First-principles data

hydroxylated α-cristobalite SiO$_{2}$(101) (single silanols, 4.9 OH/nm²), band of the Si-O stretch of OH bonded to Si (mixed with the motion of the slab's own bonds; the lower in wavenumber of 2 such; one mode per cell) at the reacting site after the step O-SiMe3* + ZrCl4 → O-ZrCl3* + SiMe3Cl (earlier: SiMe3(NMe2) binds at O-H and loses NMe2 as HNMe2), slab model with a cell area of 1.6 nm²; PBEsol (remark: not checked against measurements; the product may have lower forms); I$_{IR}$ per cell (E ⊥ surface): 60 km/mol